Computed values

Task: estimate the r2SCAN+rVV10 result for an isolated slab with 8 metal-atom layers built from bulk ferroelectric Pca21 Hf0.5Zr0.5O2 in the (110) orientation (c as the polar axis, Hf and Zr alternating plane by plane, each face of the 37 Å² slab cell carrying 1 × (NH instead of O)) (remark: not checked against measurements).
Answer: surface stress along the cell's 5.06 Å edge (positive if tensile) -3.02 N/m, surface stress perpendicular to the cell's 5.06 Å edge (positive if tensile) 0.50 N/m and magnitude of the shear surface stress along the cell's 5.06 Å edge 0.02 N/m

Q: What does r2SCAN+rVV10 give for a free-standing (100) film of 12 cation layers cut from polar orthorhombic (Pca21) ZrO2 (polar axis c, bare) (remark: not checked against measurements)?
A: The surface stress along the cell's 5.06 Å edge (positive if tensile) is 0.86 N/m, the surface stress perpendicular to the cell's 5.06 Å edge (positive if tensile) is 0.78 N/m and the magnitude of the shear surface stress along the cell's 5.06 Å edge is 5.45 N/m.